With DFT (PBEsol), we obtain for MoHfSi (space group Pnma) a mean atomic volume of 16.2 Å³ per atom.

Calculations on AlPd$_{14}$Nb (space group P4/mmm) with r2SCAN meta-GGA yield a lattice constant a of 5.538 angstrom and a c lattice constant of 7.789 angstrom.

With DFT-LDA, we obtain for the (100) surface of BaCaCdPAs (space group Cmc21) (8.7 Å film) (remark: doubtful: it includes the strain energy of another functional's geometry) a specific surface energy of 0.94 J m⁻².

Calculations on the Ru$_{\mathrm{Al}}$ defect in B2 AlRh (space group Pm$\bar{3}$m) (12.5% Ru doping) with HSE06 hybrid DFT yield a N(E) within ~0.4 eV of E$_F$ of 0.311 states/eV per atom, a spin polarisation near the Fermi level of -18.72 % and a maximum atom-resolved spin moment of 2.548 μ_B.